Task: estimate the r2SCAN+rVV10 result for Co_5 cluster adsorbed on Ru(0001) (most stable isomer lying flat on the surface).
Answer: min. d(Co–Co), intracluster 2.51 Å, shortest adsorbate–Ru(surface) distance 2.42 Å, Q_Bader of the cluster 0.67 e, cluster net spin magnetic moment from Hirshfeld analysis 10.6 μ_B and E_adh, frozen free-cluster reference (positive = bound) 12.93 eV